Calculated properties

Task: estimate the r2SCAN+rVV10 result for triclinic Cd5 Li6 Sb4 Sn1 (No. 1).
Answer: modulus of rigidity 26 GPa and Young's modulus of elasticity 65 GPa

Task: estimate the DFT-r2SCAN result for a (10-10)-oriented wurtzite aluminum arsenide surface.
Answer: surface energy 0.8 J m-2

Task: estimate the r2SCAN+rVV10 result for orthorhombic Rb2 Te2 (No. 55).
Answer: mass per unit volume 4.57 g cm⁻³, E_compound − E_competing phases 17 meV atom⁻¹ and cohesive energy 2.68 eV per atom

Q: What does rev-vdW-DF2 give for IrBe2 (I4/mmm)?
A: The mass per unit volume is 11.54 g cm⁻³, the E_compound − E_competing phases is 50 meV atom⁻¹ and the density of states at the Fermi level is 0.20 per eV per atom.

Task: estimate the r2SCAN+rVV10 result for monoclinic In8 Sn3 Te19 Tl4 (No. 5).
Answer: bulk modulus B 19 GPa

Experimentally, BeTe (F-43m) has a band gap of 2.8 eV.
Q: What does G0W0 with spin-orbit coupling give for hexagonal BeTe (beryllium telluride) (No. 186)?
A: The computed band gap Eg is 3.2 eV.

Q: What does phonons at Γ and the response to a field (r2SCAN) give for Sn2SeS (Pmn21) (temperature: 900, bands: hse06, carriers: holes, doping: 19)?
A: The static dielectric constant used in AMSET is 24.0 and the ħω_po is 26 meV.

Task: estimate the Boltzmann equation in PBEsol result for tetragonal Be2 La2 O7 Si1 (No. 113) (temperature: 300).
Answer: average lattice thermal conductivity at 300 K from the Boltzmann transport equation (PBEsol) 7.52 W/m·K, lattice thermal conductivity along the least conductive direction at 300 K (BTE, PBEsol) 7.25 W/m·K, PBEsol-BTE phonon thermal conductivity anisotropy factor (maximum/minimum) at T = 300 K 1.11, average fractional linewidth Γ/ω at T = 300 K from the phonon BTE with PBEsol force constants 1.84 % and κC/(κP + κC) at T = 300 K (PBEsol phonon BTE) 6.99 %